Within r²SCAN+rVV10, initially unpassivated platinum (111) surface with oxygen adsorbed to an areal density of 22.5 atoms/nm² (lateral cell area of 0.80 nm²) (remark: a rebuilt layer, which a real surface needn't reach; from a provisional projection; r2SCAN+rVV10's magnetism here may be an artefact) is found to have a mean ICOHP before the modification step for the back bonds to platinum that remain intact, at a lifted surface platinum atom bonded to 6 of the added oxygen atoms of -1.17 eV and an average ICOHP of the intact back bonds to Pt after modification, for a lifted surface Pt atom bonded to 6 added O of -0.03 eV.